DFT results

When interstitial F in monoclinic HfO2 (P21/c) (net spin 1 μB at charge 0 and 0 μB at charge -1, in a metastable form at charge 0) is calculated with HSE06 (remark: such values missed their lab check), the 1D effective phonon energy ħΩ, charge 0, 0/-1 CCD is 29 meV, the energy released on relaxing charge state -1 from the equilibrium geometry of charge state 0 to its own is 1.67 eV, the Huang-Rhys parameter for charge state -1, from the relaxed geometry of charge state 0 is 47, the 1D effective phonon energy ħΩ, charge -1, 0/-1 CCD is 32 meV and the FWHM at 0 K of the luminescence from electron capture by a centre of charge 0 is 0.62 eV.